Simulation summary

Calculations on a C atom (in C6H20AlN3; bonded to 3 H and N; C-N 1.48 Å; one of 5 alike) of reacted Al(NMe2)3 (turned into C6H20AlN3 (with H2 from the slab, on O)) on (0001) face of low quartz (α-SiO2), terminated by geminal silanols at 9.7 per nm² (coverage 0.70 per nm²) with r2SCAN ΔSCF on r2SCAN+rVV10 geometries (remark: its lab check passed, but had no case like this; other products may be lower) yield a C 1s core-level binding energy (CLBE, from the surface's pre-adsorption vacuum level, aligned to one measured peak) of 292.26 eV.
With r2SCAN ΔSCF on r2SCAN+rVV10 geometries, we obtain for a C atom (in C6H14NSi; bonded to H, N and 2 C; one of 2 alike) of reacted SiH3(NiPr2) (split into C6H14NSi (on Pt) and 3 × H (on Pt)) on bare Pt(111) surface (coverage 0.94 per nm²) (remark: its lab check passed, but had no case like this; other products may be lower; a charge-transfer final state, so the main line may lie higher) a C 1s binding energy (referenced to the Fermi level, calibrated to one measured line) of 285.63 eV.
With HSE06 ΔSCF on r2SCAN+rVV10 geometries, we obtain for a C atom (in C2H6Al; bonded to 3 H and Al; C-Al 1.98 Å) of the adsorbed product of the step O-H* + AlMe3 → O-AlMe2* + CH4 on hydroxylated (-111) surface of monoclinic HfO2 (2.3 terminal OH/nm², 2.3 bridging OH/nm², 2.3 H2O/nm²) (coverage 0.76 per nm²) (remark: its lab check passed, but had no case like this; the product may have lower forms) a C 1s core-level binding energy (CLBE, from the surface's pre-adsorption vacuum level, aligned to one measured peak) of 288.24 eV.
With HSE06 ΔSCF on r2SCAN+rVV10 geometries, we obtain for a C atom (in C2H3O2, which has no bond to the surface; bonded to 3 H and C) of reacted acetic acid (split into C2H3O2 (with no bond to the surface) and H (on N)) on GaN(10-10) with coadsorbed NH2 and H, one on each first-layer Ga and N atom, respectively (coverage 1.01 per nm²) (remark: its lab check passed, but had no case like this; other products may be lower) a C 1s core-level binding energy (CLBE, from the surface's pre-adsorption vacuum level, aligned to one measured peak) of 289.23 eV.
With r2SCAN ΔSCF on r2SCAN+rVV10 geometries, we obtain for a C atom (in C7H9; bonded to 3 C, and to Ru of the surface) of the adsorbed product of the step Ru(EtCp)2 → Ru(EtCp)* + EtCp* on bare Ru(0001) surface (coverage 0.99 per nm²) (remark: its lab check passed, but had no case like this; the product may have lower forms) a C 1s binding energy (referenced to the Fermi level, calibrated to one measured line) of 284.66 eV.
With HSE06 ΔSCF on r2SCAN+rVV10 geometries, we obtain for a C atom (in C4H12NSi; bonded to 3 H and C; one of 2 alike) of the adsorbed product of the step O-H* + SiH2(NEt2)2 → O-SiH2(NEt2)* + HNEt2 on hydroxylated wurtzite ZnO(10-10) slab with surface densities of 3.0 terminal OH, 3.0 bridging OH and 3.0 H2O per nm² (coverage 0.75 per nm²) (remark: its lab check passed, but had no case like this; the product may have lower forms) a C 1s core-level binding energy (CLBE, from the surface's pre-adsorption vacuum level, aligned to one measured peak) of 289.47 eV.
Calculations on a C atom (in C7H20NSi, which has no bond to the surface; bonded to 3 H and C; 2.3 Å above the adsorbate-free surface's top heavy atom) of reacted SiMe3(NEt2) (turned into C7H20NSi (with H from the slab, with no bond to the surface)) on OH-terminated anatase TiO2(001) (4.7 terminal OH nm⁻²) (coverage 0.78 per nm²) with HSE06 ΔSCF on r2SCAN+rVV10 geometries (remark: its lab check passed, but had no case like this; the real surface's full reconstruction is left out; other products may be lower) yield a C 1s core-level binding energy (CLBE, from the surface's pre-adsorption vacuum level, aligned to one measured peak) of 290.80 eV.
With PBEsol ΔSCF on r2SCAN+rVV10 geometries, we obtain for a C atom (bonded to H and 2 C, and to 3 Mo of the surface) of intact adsorbed Ru(EtCp)2 on bare Mo(110) surface (coverage 0.89 per nm²) (remark: its lab check passed, but had no case like this; partly dissociated, with a bond stretched by over 18%) a C 1s binding energy (referenced to the Fermi level, calibrated to one measured line) of 284.64 eV.
Calculations on a C atom (in C6MoO5; bonded to O and Mo; C-O 1.18 Å, C-Mo 2.02 Å) of reacted Mo(CO)6 (split into C6MoO5 (on Si and Ti) and O (on Si and Ti)) on clean C54-TiSi2(001) slab (coverage 0.64 per nm²) with PBEsol ΔSCF on r2SCAN+rVV10 geometries (remark: its lab check passed, but had no case like this; the thin slab distorts; the surface is metastable, as it has a lower form; other products may be lower) yield a C 1s binding energy (referenced to the Fermi level, calibrated to one measured line) of 286.32 eV.
With PBEsol ΔSCF on r2SCAN+rVV10 geometries, we obtain for a C atom (bonded to H and 2 C, and to Cu of the surface; one of 5 alike) of intact adsorbed aniline on bare Cu(100) surface (coverage 0.99 per nm²) (remark: its lab check passed, but had no case like this) a C 1s binding energy (referenced to the Fermi level, calibrated to one measured line) of 284.78 eV.
With PBEsol ΔSCF on r2SCAN+rVV10 geometries, we obtain for a surface C atom (bonded to 3 C, and to O of the adsorbate; 0.1 Å above the adsorbate-free surface's top heavy atom) beside reacted acetylacetone (enol) (split into C5H7O2 (on C) and H (on C)) on bare diamond(100) with an (2×1) reconstruction of symmetric dimers (coverage 0.99 per nm²) (remark: other products may be lower) a C 1s core-level binding energy (CLBE, from the surface's pre-adsorption vacuum level, aligned to one measured peak) of 291.88 eV and a C 1s CLS relative to the substrate component of 0.82 eV.
Calculations on a C atom (bonded to 3 H and Si; one of 3 alike) of intact adsorbed trimethyl(pyrrolidino)silane on bare W(110) (coverage 0.88 per nm²) with PBEsol ΔSCF on r2SCAN+rVV10 geometries (remark: its lab check passed, but had no case like this) yield a C 1s binding energy (referenced to the Fermi level, calibrated to one measured line) of 284.22 eV.
With r2SCAN ΔSCF on r2SCAN+rVV10 geometries, we obtain for a C atom (in C5H7O2; bonded to H and 2 C) of reacted acetylacetone (enol) (split into C5H7O2 (on Zr) and H (on O)) on hydroxylated monoclinic ZrO2(001), with 7.5 bridging OH per nm² (coverage 0.93 per nm²) (remark: its lab check passed, but had no case like this; other products may be lower) a C 1s core-level binding energy (CLBE, from the surface's pre-adsorption vacuum level, aligned to one measured peak) of 288.95 eV.
Calculations on a C atom (bonded to 3 H and Al; one of 2 alike) of intact adsorbed AlMe2(OiPr) on β-Si3N4 (0001) covered by 6.0 F and 6.0 NH per square nanometre (coverage 0.67 per nm²) with r2SCAN ΔSCF on r2SCAN+rVV10 geometries (remark: its lab check passed, but had no case like this; at best metastable, as a reacted form is lower) yield a C 1s core-level binding energy (CLBE, from the surface's pre-adsorption vacuum level, aligned to one measured peak) of 288.38 eV.
Calculations on a C atom (in C3H8AlO2; bonded to H, O and 2 C) of the adsorbed product of the step O-AlMe(OiPr)* + H2O → O-Al(OH)(OiPr)* + CH4 (earlier: AlMe2(OiPr) monomer binds at O-H and loses Me as CH4) on hydroxyl-covered hexagonal La2O3(0001) bearing 10.0 OH groups per square nanometer (coverage 0.83 per nm²) with HSE06 ΔSCF on r2SCAN+rVV10 geometries (remark: its lab check passed, but had no case like this; one of several forms of this termination; the surface is metastable, as it has a lower form; the product may have lower forms; a little less sure, as it converged slowly) yield a C 1s core-level binding energy (CLBE, from the surface's pre-adsorption vacuum level, aligned to one measured peak) of 290.53 eV.
With PBEsol ΔSCF on r2SCAN+rVV10 geometries, we obtain for a C atom (in C6H12NSi2; bonded to H and Si, and to 3 Ti of the surface; one of 3 alike) of reacted SiMe3(NHSiMe3) (split into C6H12NSi2 (on Ti) and 7 × H (on Ti)) on bare Ti(0001) surface (coverage 0.84 per nm²) (remark: its lab check passed, but had no case like this; other products may be lower) a C 1s binding energy (referenced to the Fermi level, calibrated to one measured line) of 282.56 eV.
With RPBE ΔSCF on r2SCAN+rVV10 geometries, we obtain for a C atom (bonded to H, O and 2 C; one of 4 alike) of intact adsorbed Ti(OiPr)4 on bare, distorted (100) surface of cubic TaN (coverage 0.65 per nm²) (remark: its lab check passed, but had no case like this; the thin slab distorts; the surface is metastable, as it has a lower form; the slab is probably too thin, so it may be 0.4 eV off; the hole is probably overscreened in this small cell) a C 1s binding energy (referenced to the Fermi level, calibrated to one measured line) of 287.29 eV.
With RPBE ΔSCF on r2SCAN+rVV10 geometries, we obtain for a C atom (bonded to 3 H and C; one of 2 alike) of intact adsorbed HNEt2 on bare Ir(111) surface (coverage 0.98 per nm²) (remark: its lab check passed, but had no case like this) a C 1s binding energy (referenced to the Fermi level, calibrated to one measured line) of 284.52 eV.
With r2SCAN ΔSCF on r2SCAN+rVV10 geometries, we obtain for a C atom (in C4H10O2Sb; bonded to 2 H, O and C; one of 2 alike) of the adsorbed product of the step Si-H* + Sb(OEt)3 → Si-Sb(OEt)2* + EtOH on Si(100)-(2×1), with one H on each dimer atom (coverage 0.85 per nm²) (remark: its lab check passed, but had no case like this; the product may have lower forms; less sure, as electrons probably drifted into a level that the hole pulls down) a C 1s core-level binding energy (CLBE, from the surface's pre-adsorption vacuum level, aligned to one measured peak) of 290.53 eV.
With RPBE ΔSCF on r2SCAN+rVV10 geometries, we obtain for a C atom (in C2H6Al; bonded to 3 H and Al; C-Al 1.95 Å) of the adsorbed product of the step O-H* + AlMe3 → O-AlMe2* + CH4 on TiN(111) with a complete O monolayer at the would-be N positions and 1/3 ML of H bound to O (coverage 1.08 per nm²) (remark: its lab check passed, but had no case like this; an idealized termination; the product may have lower forms; the hole is probably overscreened in this small cell) a C 1s binding energy (referenced to the Fermi level, calibrated to one measured line) of 283.51 eV.
Calculations on a C atom (bonded to 2 H and 2 C) of intact adsorbed EtCOOH on bare Ge(100), with buckled dimers (p(2×2)) (coverage 0.78 per nm²) with HSE06 ΔSCF on r2SCAN+rVV10 geometries (remark: less sure, as electrons probably drifted into a level that the hole pulls down) yield a C 1s core-level binding energy (CLBE, from the surface's pre-adsorption vacuum level, aligned to one measured peak) of 290.97 eV.
With r2SCAN ΔSCF on r2SCAN+rVV10 geometries, we obtain for a C atom (bonded to H and 2 C, and to Pd of the surface) of intact adsorbed acetylacetone (enol) on bare Pd(111) surface (coverage 0.95 per nm²) (remark: its lab check passed, but had no case like this) a C 1s binding energy (referenced to the Fermi level, calibrated to one measured line) of 284.13 eV.
Calculations on a C atom (bonded to H and 2 C, and to Ni of the surface) of intact adsorbed RuCp2 on bare NiSi(010), in the setting Pnma, whose b is the shortest axis (coverage 0.89 per nm²) with PBEsol ΔSCF on r2SCAN+rVV10 geometries (remark: its lab check passed, but had no case like this; the thin slab distorts; the surface is metastable, as it has a lower form; partly dissociated, with a bond stretched by over 18%) yield a C 1s binding energy (referenced to the Fermi level, calibrated to one measured line) of 284.28 eV.
With HSE06 ΔSCF on r2SCAN+rVV10 geometries, we obtain for a C atom (in C2H5; bonded to 3 H and C) of the adsorbed product of the step ZnEt2 → ZnEt* + Et* on bare InAs(110) (coverage 0.64 per nm²) (remark: its lab check passed, but had no case like this; the product may have lower forms) a C 1s core-level binding energy (CLBE, from the surface's pre-adsorption vacuum level, aligned to one measured peak) of 289.04 eV.
With HSE06 ΔSCF on r2SCAN+rVV10 geometries, we obtain for a C atom (bonded to H, 2 C and Ru; one of 5 alike) of intact adsorbed Ru(EtCp)2 on bare Si0.5Ge0.5(100), with buckled dimers (p(2×2)) (coverage 0.82 per nm²) (remark: its lab check passed, but had no case like this; one random arrangement of the alloy; partly dissociated, with a bond stretched by over 18%) a C 1s core-level binding energy (CLBE, from the surface's pre-adsorption vacuum level, aligned to one measured peak) of 289.96 eV.
Calculations on a C atom (in C5H16NSi, which has no bond to the surface; bonded to 3 H and Si; C-Si 1.86 Å) of reacted SiMe3(NMe2) (turned into C5H16NSi (with H from the slab, with no bond to the surface)) on GaAs(100)-(2×2), ending in As dimers with one H each (coverage 0.78 per nm²) with HSE06 ΔSCF on r2SCAN+rVV10 geometries (remark: its lab check passed, but had no case like this; other products may be lower) yield a C 1s core-level binding energy (CLBE, from the surface's pre-adsorption vacuum level, aligned to one measured peak) of 290.90 eV.
Calculations on a C atom (bonded to H and 2 C; one of 3 alike) of intact adsorbed pyridine on clean (111) facet of bixbyite-structured In2O3 (coverage 0.56 per nm²) with r2SCAN ΔSCF on r2SCAN+rVV10 geometries yield a C 1s core-level binding energy (CLBE, from the surface's pre-adsorption vacuum level, aligned to one measured peak) of 290.83 eV.
With r2SCAN ΔSCF on r2SCAN+rVV10 geometries, we obtain for a C atom (bonded to 3 H and Al) of intact adsorbed AlMe2Cl on bare Co(0001) surface (coverage 1.19 per nm²) (remark: its lab check passed, but had no case like this; partly dissociated, with a bond stretched by over 18%; at best metastable, as a reacted form is lower; the hole is probably overscreened in this small cell) a C 1s binding energy (referenced to the Fermi level, calibrated to one measured line) of 283.53 eV.